Crystal & Symmetry & Method & Result \\
\hline
rhombohedral CuCo3Pd2Se8 (copper cobalt palladium selenide) & R3m & r2SCAN meta-GGA & avg. Bader charge (Cu) 0.46 e; avg. Bader charge (Co) 0.58 e; avg. Bader charge (Pd) 0.19 e; avg. Bader charge (Se) -0.32 e \\
tetragonal CrTiMoO6 (chromium titanium molybdenum oxide) & P4_2nm & HSE06 hybrid DFT & largest absolute integrated magnetization in any Cr atomic sphere 2.45 μ_B; largest absolute integrated magnetization in any Mo atomic sphere 0.57 μ_B \\
LaPd2Ga4 & Pnma & r2SCAN meta-GGA & nearest-neighbour Pd–Ga distance 2.47 Å; nearest-neighbour La–Ga distance 3.20 Å \\
tetragonal Rb5Au2Te (rubidium gold telluride) & I4/mcm & r2SCAN meta-GGA & λ at the reflectance dip 660 nm; minimum reflectance of the dip 8 % \\
monoclinic intermetallic Zn4GaAl5 & C2/m & r2SCAN meta-GGA & absorption cross section per unit volume of a small sphere in water from 400 to 700 nm 2.4 μm²/μm³; absorption cross section per unit volume of a small sphere in water from 700 to 1350 nm 0.64 μm²/μm³ \\
orthorhombic BaCu2As4 (barium copper arsenide) & Fddd & r2SCAN meta-GGA & bare Drude plasma energy 2.10 eV; smallest principal Drude plasma energy ħω_p 2.00 eV; energy of the lowest-lying plasmon 13.80 eV; αs (opaque sample) 58 %; visible light transmittance of a 10 nm film 31 %; hyperbolic bandwidth 0.00 eV \\
orthorhombic V12GaGe3 (vanadium gallium germanide) & Pmmm & r2SCAN meta-GGA & V 3d orbital occupancy per atom 4.0; occupied V 3d band center relative to the Fermi level -1.49 eV; Ga 4s orbital occupancy per atom 1.2; occupied Ga 4s band center relative to the Fermi level -7.36 eV; Ga 4p orbital occupancy per atom 2.8; occupied Ga 4p band center relative to the Fermi level -2.80 eV \\
ErYO2Te & P21/m & r2SCAN meta-GGA & formation energy -3.29 eV per atom \\